At the HSE06 + SOC level, ZnxCd1−xSe (x = 0.1875)/Cd0.8125Mg0.1875S0.9375Se0.0625 grown on InP(001) shows a band offset CBM(second layer) − CBM(first layer) of 0.234 eV, a band offset VBM(first layer) − VBM(second layer) of 0.692 eV, a calculated band gap of the first layer of 1.46 eV and a calculated band gap of the second layer of 2.38 eV. Measurements on ZnSe (F-43m) find a bulk modulus of 64 GPa. At the r2SCAN level, zinc-blende ZnSe in F-43m, No. 216 shows a bulk modulus of 65 GPa. At the r2SCAN+rVV10 level, cubic GaP (110) grown on monoclinic SrBi2O4 (100) shows a work per unit area to separate the interface into two free surfaces of 0.371 J/m^2, a shortest nearest-neighbor distance across the interface of 1.89 Å and an interface dipole of 1.38 eV. According to r2SCAN+rVV10, Mo (110) on BeO (10−10) (remark: this method failed a lab check: a work of adhesion's change between two substrates) has a reversible work per unit area to separate the interface into two free surfaces of 1.13 J/m^2, a work of adhesion W_ad (at most 2γ_metal) of 1.13 J/m^2 and a contact angle (CA) of 132 deg. According to r2SCAN+rVV10, rhombohedral Ba3Nb2O8 (01-12) grown on trigonal BaMg2Bi2 (10-11) has a work per unit area to separate the interface into two free surfaces of 0.693 J/m^2, a shortest nearest-neighbor distance across the interface of 1.97 Å and an interface dipole of -1.67 eV. At the r2SCAN+rVV10 level, cubic LaNi2 (110) grown on tetragonal Cu2ZnGeS4 (110), lattice match 2 shows a shortest nearest-neighbor distance across the interface of 2.14 Å and an interface dipole of -2.21 eV. According to r2SCAN+rVV10 with HSE06 band edges, a tetragonal Cu2CdSnS4 (001)/cubic SrTiO3 (100) stack has a band offset VBM(film) − VBM(substrate) of 1.44 eV and a band offset CBM(film) − CBM(substrate) of -0.828 eV. At the r2SCAN+rVV10 level, Im-3m Mo(110) on P42/nmc ZrO2(100) shows a shortest nearest-neighbor distance across the interface of 2.22 Å and an interface dipole of 1.94 eV. According to r2SCAN+rVV10, orthorhombic CaTiO3 (100) grown on cubic GeTe (110) has a work per unit area to separate the interface into two free surfaces of 0.421 J/m^2, a shortest nearest-neighbor distance across the interface of 1.94 Å and an interface dipole of -0.682 eV. According to r2SCAN, the La/AlAs (001) interface has a γ_int of -2.38 J/m^2. At the r2SCAN+rVV10 with HSE06 band edges level, a rhombohedral CaCO3 (0001)/orthorhombic Ca2Si (100) stack shows a band offset VBM(film) − VBM(substrate) of -5.35 eV and a band offset CBM(film) − CBM(substrate) of 1.11 eV. At the r2SCAN+rVV10 level, orthorhombic TiSi (210) grown on SnSe (010) [Cmcm] (remark: this method failed a lab check: work of separation) shows a work per unit area to separate the interface into two free surfaces of 0.718 J/m^2. According to r2SCAN+rVV10, rhombohedral Ba3V2O8 (01-12) grown on orthorhombic AlInN2 (100) [wurtzite (11-20)] has a work per unit area to separate the interface into two free surfaces of 1.13 J/m^2, a shortest nearest-neighbor distance across the interface of 1.89 Å and an interface dipole of -2.20 eV. At the r2SCAN+rVV10 level, tetragonal Mo2B (101) grown on rhombohedral PdCoO2 (0001), lattice match 2 shows a work per unit area to separate the interface into two free surfaces of 5.16 J/m^2, a shortest nearest-neighbor distance across the interface of 2.15 Å and an interfacial contact potential of -0.408 eV. At the dielectric-dependent PBE0 level, amorphous Be0.8Zr0.2O1.2 on 4H-SiC (remark: a learned potential made the glass) shows a calculated dielectric film band gap (E_g) of 7.11 eV. At the r2SCAN+rVV10 with HSE06 band edges level, a cubic Na2S (111)/tetragonal Ba2SnO4 (001) stack shows a band offset VBM(film) − VBM(substrate) of 0.131 eV and a band offset CBM(film) − CBM(substrate) of -0.705 eV. According to r2SCAN+rVV10, cubic Mg2Ge (111) grown on orthorhombic InSbS3 (001) has a work per unit area to separate the interface into two free surfaces of 0.481 J/m^2, a shortest nearest-neighbor distance across the interface of 2.48 Å and an interface dipole of -1.22 eV. At the r2SCAN+rVV10 with HSE06 band edges level, cubic HfN (100) on a cubic CdTe (110) substrate (remark: this method failed a lab check: a barrier's change between two metals on one substrate) shows an E_c − E_F at the interface of 0.706 eV and an E_F − E_v at the interface of 0.586 eV. According to r2SCAN+rVV10, rhombohedral Ba3V2O8 (0001) grown on rhombohedral Al2O3 (0001) has a work per unit area to separate the interface into two free surfaces of 1.71 J/m^2, a shortest nearest-neighbor distance across the interface of 1.83 Å and an interface dipole of -2.48 eV. According to r2SCAN+rVV10 with HSE06 band edges, Fddd Sc2Te3(001) on Pn-3m Cu2O(110) has a band offset VBM(film) − VBM(substrate) of 0.671 eV and a band offset CBM(film) − CBM(substrate) of -0.953 eV. According to r2SCAN+rVV10, cubic ScAs (100) grown on orthorhombic BaCu2Se2 (100) (remark: this method failed a lab check: work of separation) has a work per unit area to separate the interface into two free surfaces of 1.23 J/m^2. At the r2SCAN+rVV10 level, monolayer GaSe stacked on monolayer HfNBr shows an E_b of 12.9 meV/Å², a vertical distance between the layers of 3.63 Å and an interface dipole of 0.0437 eV. At the r2SCAN level, ReTi in contact with a-ZrO2 (remark: a learned potential made the glass; this method failed a lab check: effective work function on HfO₂) shows a metal gate effective work function of 3.84 eV. At the r2SCAN+rVV10 level, tetragonal RuO2 (100) grown on tetragonal ZnSnSb2 (110) shows a shortest nearest-neighbor distance across the interface of 1.90 Å and an interface dipole of 1.16 eV.